DFT results

| Formula | Case | Theory | Remark | Lowest unoccupied level of the slab (after the step, with any gaseous product gone, relative to vacuum) [eV] |
|---|---|---|---|---|
| Si(100)-2×1 saturated with coadsorbed OH and H (one pair per dimer, all OH on one side of the row) | reaction O-H* + AlMe3 → O-AlMe2* + CH4 (first ligand exchange), slab area 1.18 nm² per cell | HSE06-D3(BJ)//r²SCAN+rVV10 | its k-points omit Γ, so the gap may be too wide | -3.57 |
| Ge(110), with one H on each top Ge atom | etch step (*Ge)(*GeH)2GeH + HBr(g) → (*Ge)(*GeH)2GeBr + H2(g) (HBr replacing H), 1.36 nm² cell | r²SCAN+rVV10 | its k-points omit Γ, so the gap may be too wide | -3.10 |